formula  system  functional  remark  result
near-interfacial O_i defect in an a-HfO2/a-InGa3Zn2O8 stack  within amorphous HfO2, 0.7 Å off interface 1, attached to 1 O in charge state q = +2, to 2 Hf and 2 Zn in charge state q = -2  HISS  one site in one model; a metastable level in HSE06; includes a wider rearrangement of the stack; the same calculation in HSE06 missed its lab check  Fermi level above the amorphous InGa3Zn2O8 VBM at which charge states -1 and -2 have equal formation energy 2.07 eV
substitutional C on an O site with added H near the amorphous Al2O3/amorphous InGa3Zn2O8 interface  d_int = 5.9 Å (in a-InGa3Zn2O8, from interface #1)  TASK  one site in one model; a metastable level in HSE06; the glass itself may hold the carrier; includes a wider rearrangement of the stack; the same calculation in HSE06 missed its lab check  Fermi level above the amorphous InGa3Zn2O8 VBM at which charge states +3 and +2 have equal formation energy 2.20 eV